Simulation summary

Calculations on BiMnO3 (P2_1/c) with r²SCAN+U yield a volume of 12.2 Å3/atom. With r²SCAN, we obtain for K2Tc2F11 (I4/mmm) a ρ of 2.97 g/cc, a formation energy ΔE_cp relative to the most competing phases of 66 meV atom⁻¹, an E_coh of 4.17 eV per atom and a Fermi-level density of states of 0.28 per eV per atom. With PBE+U linear response, mean field, we obtain for RbCoF4 (P4/mmm) (transition: Néel) a mean-field Néel temperature T_N from linear-response theory of 520 K. With PBE, we obtain for La2MgHfO6 (I4/m) a magnetic moment of 0.00 μB/atom. Calculations on Th(PO4)F (P2_1/c) with r²SCAN yield an enthalpy of formation of -3.40 eV per atom. Calculations on PbSbF9 (C2/c) with r²SCAN yield a magnetic moment of 0.00 μB/atom. With PBE, we obtain for Heusler Fe2MnAl (Fm-3m) a volume of 11.4 Å3/atom. With r²SCAN+U, we obtain for SrCaVO4 (C2) a highest magnetic moment on any atom of 0.74 μB, a magnetisation μ_0M of 0.00 T and a ferromagnetic stabilization energy relative to the lowest competing magnetic order of -12 meV per magnetic atom.